DFT results

Within r2SCAN with a full core hole, an O atom (neighbours Ga at 1.85 Å (which has 4 O), In at 2.12 Å (6 O), Zn at 2.13 Å (4 O), In at 2.52 Å (6 O)) in melt-quenched amorphous InGaZnO₄ (quench rate 3 K/ps) (pristine, quenched model 8, 1 eV broadening, energies calibrated against the measured ZnO peak) (remark: not checked against measurements; a learned potential made the glass) is found to have a peak cross-section of the O K-edge absorption (1st of 3 peaks) of 0.93 Mb, a peak cross-section of the O K-edge absorption (2nd of 3 peaks) of 0.96 Mb and a peak cross-section of the O K-edge absorption (3rd of 3 peaks) of 0.96 Mb.